[DFT (r2SCAN)] Sn3CuNb12 [#47], 119Sn Mössbauer parameters: average isomer shift relative to CaSnO3 or SnO2 = 1.42 mm/s
[r²SCAN+rVV10] CrSc3Rb3Te8 [#166]: size of the spin moment per chromium atom with spin-orbit interaction included = 3.20 μ_B
[DFT (r2SCAN)] Pt6NiV2 [#69]: mean atomic volume = 14 Å3/atom
[DFT (r2SCAN)] chursinite (Hg3AsO4): mh* (DOS) = 0.81 mₑ, hole effective density of states (Nv) at 300 K = 1.8e+19 per cm³, splitting of the top two valence bands = 0.27 eV
[r²SCAN + SOC] Sn2P2S6 [P21/c]: SOC-induced valence-band spin splitting = 0.00 meV, valence-band spin-splitting coefficient α = 0.00 eV Å, conduction-electron spin splitting = 0.00 meV, conduction-band spin-splitting constant α = 0.00 eV Å
[r²SCAN+rVV10] Ba2La4As3O2 [I4/mmm]: g(EF) = 0.28 per eV per atom
[DFT (r2SCAN)] YSc3Rh4 [R-3m]: optical absorption per unit volume of a small spherical particle in water between 400 and 700 nm = 23 μm²/μm³, optical absorption per unit volume of a small spherical particle in water between 700 and 1350 nm = 6.1 μm²/μm³
[r²SCAN+rVV10] K3AuSe2 [R-3c]: electron occupation of the 3p subshell per potassium atom = 6.0, VBM-referenced center of mass of the occupied K 3p partial DOS = -13.36 eV, electron occupation of the 5d subshell per gold atom = 9.7, VBM-referenced center of mass of the occupied Au 5d partial DOS = -3.02 eV, electron occupation of the 4p subshell per selenium atom = 5.1, VBM-referenced center of mass of the occupied Se 4p partial DOS = -1.09 eV
[hybrid DFT (HSE06)] MnCo5Se8 [#216]: calculated smallest direct gap = 1.74 eV
[DFT (r2SCAN)] PtSi [P63/mmc]: electric field gradient Vzz at Si = 1.16 ×10²¹ V/m², η of the EFG at Si = 0.00
[DFT (r2SCAN)] Hf5NbRu6 [Immm]: electronic density of states N(EF) with SO coupling = 0.35 per eV per atom, E_coh (SOC) = 6.85 eV per atom
[r²SCAN+U] Ca3CoNb2O9 [P21/c]: mean atomic volume = 12 Å3/atom
[r²SCAN+rVV10] Cs5SbS4Br2 [#38]: electron occupation of the 5p subshell per cesium atom = 6.0, VBM-referenced center of mass of the occupied Cs 5p partial DOS = -7.45 eV, electron occupation of the 5s subshell per antimony atom = 1.3, VBM-referenced center of mass of the occupied Sb 5s partial DOS = -10.03 eV, electron occupation of the 5p subshell per antimony atom = 2.5, electron occupation of the 3p subshell per sulfur atom = 5.0
[DFT (r2SCAN)] CaY2In3 [P4/mmm]: plasma energy = 3.80 eV, vF,rms = 4.92 ×10⁵ m/s, ρ0λ product = 20.3 ×10⁻¹⁶ Ω m², smallest principal plasma frequency = 3.75 eV, maximum Drude plasma frequency = 3.82 eV, resistivity × MFP along the best axis = 17.9 ×10⁻¹⁶ Ω m²
[r²SCAN+rVV10] CsHTe [#38]: B/G ratio = 2.15, speed of longitudinal sound waves = 2.28 km/s, transverse acoustic velocity = 1.22 km/s, average elastic wave velocity vm = 1.36 km/s, Debye temperature (ΘD) = 124 K, κ_min = 0.25 W/m-K
[DFT (r2SCAN)] ThGe2 [#65]: electron occupation of the 6d subshell per thorium atom = 2.8, occupied Th 6d band center relative to the Fermi level = -2.89 eV, electron occupation of the 5f subshell per thorium atom = 0.5, occupied Th 5f band center relative to the Fermi level = -1.62 eV, electron occupation of the 4s subshell per germanium atom = 1.3, occupied Ge 4s band center relative to the Fermi level = -8.32 eV
[r²SCAN + SOC] Al2Mg2Se3S2 [#164]: SOC-induced valence-band spin splitting = 0.00 meV, valence-band spin-splitting coefficient α = 0.00 eV Å, conduction-electron spin splitting = 0.00 meV, conduction-band spin-splitting constant α = 0.00 eV Å
[DFT (r2SCAN)] Mg2ScO5B [#55]: dE_g/dP = 13.5 meV/GPa, calculated bandgap volume deformation potential αV = -2.12 eV, calculated rate of change of the minimum vertical gap with the natural logarithm of volume = -2.09 eV, bulk modulus = 157 GPa
[hybrid DFT (HSE06)] SnTiZr2O8 [#3]: calculated smallest direct gap = 4.68 eV, calculated Eg (with SOC) = 4.61 eV, calculated spin-orbit-corrected direct band-gap energy = 4.66 eV
[DFT (r2SCAN)] Cs2NaGaF6 [R-3m]: dNN(Ga–F) = 1.90 Å, dNN(Na–F) = 2.26 Å, dNN(Cs–F) = 3.11 Å
[r²SCAN+U+rVV10] CuFeI4 [I-4]: ab-plane effective electron mass = 3.6 mₑ, conduction-band effective mass along c = 13 mₑ
[r²SCAN+rVV10 shifted to the HSE06 gap] Ca2EuBi2 [P-3m1]: calculated absorption onset energy minus bandgap = 0.03 eV, photon energy at which the direct absorption coefficient reaches 10 μm⁻¹ = 2.91 eV, α_dir(589 nm) = 7.4 per μm, η_max of an ideal 0.5 μm thick solar cell (direct transitions only) = 32.0 %
[r²SCAN+rVV10] MnAgTe4 [#12]: average partial charge on silver by Bader partitioning = 0.11 e, average partial charge on manganese by Bader partitioning = 0.89 e, average partial charge on tellurium by Bader partitioning = -0.25 e
[r²SCAN+rVV10] SnAgCs2Cl6 [#139]: wavelength of the dip in reflectivity = 480 nm, reflectance R(λ_dip) = 7 %